| Compound | System | Theory | Remark | Result |
|---|---|---|---|---|
| ferroelectric Pca2_1 Hf0.5Zr0.5O2(001) film sandwiched between Ti-terminated TiN(111) electrodes under short-circuit conditions | abrupt-interface monodomain model, ordered alloy 8 cation planes thick, TiN (rock salt) epitaxially strained to the film, P vs. cubic fluorite, added N coverage of 1/2 per outermost cation at the upper interface, P toward the lower interface | PBEsol on r2SCAN+rVV10 geometries | the same calculation in HSE06 missed its lab check; the film became distorted at an interface | electron barrier (interface that the polarization points toward) 0.29 eV |
| ferroelectric Pca2_1 ZrO2(001) film sandwiched between Ti-terminated TiN(111) electrodes under short-circuit conditions | 8 cation planes thick, rock-salt TiN strained to fit the film, abrupt single-domain model, polarization counted from cubic fluorite, with 1/2 O removed and 1/2 F added for each outermost cation at its top interface, polarized away from the top interface | PBEsol on r2SCAN+rVV10 geometries | the same calculation in HSE06 missed its lab check; a band edge is near the Fermi level in r2SCAN+rVV10, so carriers may spill into the film; electrons in the film probably pin an interface's barrier | electron barrier (interface that the polarization points away from) 0.63 eV; electron barrier (interface that the polarization points toward) 0.25 eV; hole barrier (interface that the polarization points away from) 3.24 eV; hole barrier (interface that the polarization points toward) 3.62 eV |
| shorted Hf0.5Zr0.5O2-based FeCAP (Pca21 phase, (111) orientation) with Pt(111) electrodes | 6 cation planes thick, ordered alloy, fcc Pt strained to fit the film, abrupt single-domain model, polarization counted from cubic fluorite, with 1/2 O removed and 1/2 N added for each outermost cation at its top interface, polarized toward the top interface | TASK on r2SCAN+rVV10 geometries | the same calculation in HSE06 missed its lab check; an electrode reconstructed | electron barrier (interface that the polarization points away from) 2.83 eV; electron barrier (interface that the polarization points toward) 2.59 eV; hole barrier (interface that the polarization points away from) 2.50 eV; hole barrier (interface that the polarization points toward) 2.74 eV |
| a shorted capacitor of tetragonal (P4mm) PbTiO3 (001) on SrO-ended SrRuO3(001) and under SrO-ended SrMoO3(001) | 17 cation planes thick, ending in TiO2, cubic perovskite SrRuO3 and cubic perovskite SrMoO3 strained to fit the film, abrupt single-domain model, polarized away from the top interface | r2SCAN+rVV10 | the same calculation in HSE06 missed its lab check; carriers spilled into the film in r2SCAN+rVV10, so barriers and fields reflect a pinned band edge, not the interface | electron barrier (interface that the polarization points away from) 0.81 eV; electron barrier (interface that the polarization points toward) -0.39 eV; hole barrier (interface that the polarization points away from) 1.18 eV; hole barrier (interface that the polarization points toward) 2.38 eV |
| HfO2(001) thin-film capacitor (polar Pca21 phase, NiO2-terminated LaNiO3(001) electrodes, short-circuited) | thickness 8 cation planes, electrode cubic perovskite LaNiO3 matched to the film lattice, ideal abrupt monodomain model, polarization measured from the cubic fluorite reference | HSE06 band edges on the r2SCAN+rVV10 line-up | this method missed its lab check; the electrode is strained by up to 6.6%; an electrode reconstructed; sensitive to spin; a band edge is near the Fermi level in r2SCAN+rVV10, so carriers may spill into the film | electron barrier (interface that the polarization points away from) 5.27 eV; electron barrier (interface that the polarization points toward) 5.09 eV; hole barrier (interface that the polarization points away from) 0.85 eV; hole barrier (interface that the polarization points toward) 1.03 eV |
| short-circuited V(001)/PbZr0.5Ti0.5O3(001)/V(001) capacitor with a tetragonal P4mm film | 17 cation planes thick, ending in PbO, ordered alloy, bcc V strained to fit the film, single domain | PBEsol on r2SCAN+rVV10 geometries | the same calculation in HSE06 missed its lab check; the electrode is strained by up to 5.3%; an interface reacted | electron barrier (interface that the polarization points away from) 0.74 eV; electron barrier (interface that the polarization points toward) 0.42 eV; hole barrier (interface that the polarization points away from) 1.65 eV; hole barrier (interface that the polarization points toward) 1.98 eV |
| (0001)-oriented wurtzite Al0.67Sc0.33N between shorted (110)-oriented tungsten electrodes | 8 cation planes thick, ordered alloy with zigzag chains of the rarer cation, bcc W strained to fit the film, abrupt single-domain model, with 1/3 N removed for each outermost cation at its top interface, polarized toward the top interface | RPBE on r2SCAN+rVV10 geometries | the same calculation in HSE06 missed its lab check | electron barrier (interface that the polarization points away from) 0.85 eV; electron barrier (interface that the polarization points toward) 1.00 eV; hole barrier (interface that the polarization points away from) 2.14 eV; hole barrier (interface that the polarization points toward) 1.98 eV |
| a shorted capacitor of tetragonal (P4mm) KNbO3 (001) between V(001) electrodes | 16 cation planes thick, ending in NbO2 below and KO above, bcc V strained to fit the film, abrupt single-domain model, polarized away from the top interface | PBEsol with a finer k-mesh on r2SCAN+rVV10 geometries | the same calculation in HSE06 missed its lab check; the electrode is strained by up to 5.8%; sensitive to the k-mesh; carriers spilled into the film in r2SCAN+rVV10, so barriers and fields reflect a pinned band edge, not the interface | electron barrier (interface that the polarization points away from) -0.30 eV; electron barrier (interface that the polarization points toward) -0.14 eV; hole barrier (interface that the polarization points away from) 1.85 eV; hole barrier (interface that the polarization points toward) 1.69 eV |
| metal–ferroelectric–metal stack (P4mm PbTiO3 (001) film, IrO2 (110) electrodes with O termination, short-circuited) | 11 cation planes thick, ending in TiO2, rutile IrO2 strained to fit the film, abrupt single-domain model | PBEsol on r2SCAN+rVV10 geometries | the same calculation in HSE06 missed its lab check; an electrode reconstructed; a band edge is near the Fermi level in r2SCAN+rVV10, so carriers may spill into the film | electron barrier (interface that the polarization points away from) 1.42 eV; electron barrier (interface that the polarization points toward) 0.98 eV; hole barrier (interface that the polarization points away from) 0.23 eV; hole barrier (interface that the polarization points toward) 0.68 eV |
| a shorted capacitor of wurtzite Al0.67Sc0.33N (0001) between Pt(111) electrodes | 8 cation planes thick, ordered alloy with zigzag chains of the rarer cation, fcc Pt strained to fit the film, abrupt single-domain model, with Mo in place of the metal of the electrode's first plane at its top interface, polarized away from the top interface | spin-polarized r2SCAN+rVV10 on geometries relaxed without spin | the same calculation in HSE06 missed its lab check; an electrode reconstructed | electron barrier (interface that the polarization points away from) 0.79 eV; electron barrier (interface that the polarization points toward) 2.28 eV; hole barrier (interface that the polarization points away from) 2.62 eV; hole barrier (interface that the polarization points toward) 1.14 eV |
| short-circuited capacitor of tetragonal P4mm KNbO3(001) with VN(001) electrodes | 16 cation planes thick, ending in NbO2 below and KO above, rock-salt VN strained to fit the film, started as one domain, polarized toward the top interface, polarity named as it started | spin-polarized r2SCAN+rVV10 on geometries relaxed without spin | the same calculation in HSE06 missed its lab check; the film split into two opposed domains, so its polarization and field are only means; carriers spilled into the film in r2SCAN+rVV10, so barriers and fields reflect a pinned band edge, not the interface; rough, as the potential in the film isn't linear | electron barrier (interface that the polarization points away from) -0.33 eV; electron barrier (interface that the polarization points toward) -0.67 eV; hole barrier (interface that the polarization points away from) 2.25 eV; hole barrier (interface that the polarization points toward) 2.59 eV |
| a shorted capacitor of polar (Pca21) ZrO2 (001) between Mo(110) electrodes | 8 cation planes thick, bcc Mo strained to fit the film, abrupt single-domain model, polarization counted from cubic fluorite | PBEsol with a finer k-mesh on r2SCAN+rVV10 geometries | the same calculation in HSE06 missed its lab check | electron barrier (interface that the polarization points toward) 1.18 eV |